{"formula": "aluminium nitride (AlN)", "case": "(Zr_Al + V_Al) complex, charge +1, spin 3/2, about Cs symmetry, nucleus: Al with 4 N at 1.85 to 1.89 Å, 3.83 Å from the atom with the most spin, mean of 2 alike", "xc": "PBEsol on HSE06 geometries", "remark": "the ground state is unsure", "e²qQ/h of ²⁷Al [MHz]": -5.71, "net spin within the atom's Voronoi cell [electrons]": 0.002}